Formula & Symmetry & System & Method & Result \\
\hline
WZrHfC & No. 187 & - & PBE & density of states within about 0.2 eV of the Fermi level 0.897 states/eV per atom \\
ZnMg$_{5}$Te$_{6}$ & No. 157 & using the ZnCd$_{5}$Te$_{6}$ cell parameters & PBE & mean electron mass 0.16 m_e \\
rock-salt SrTe & Fm-3m & +2% uniaxial strain along [111] & PBEsol & energy relative to the unstrained cell 1.542 meV/atom; uniaxial stress, positive in tension 0.801 GPa \\
Cd$_{6}$PAs$_{3}$ & No. 166 & - & SevenNet-0 (machine-learned potential) & shear modulus (Hill average) 13.74 GPa; Young's modulus (Hill average) 37.79 GPa; elastic constant C11 65.30 GPa; elastic constant C12 38.26 GPa; elastic constant C13 42.89 GPa; elastic constant C33 80.67 GPa \\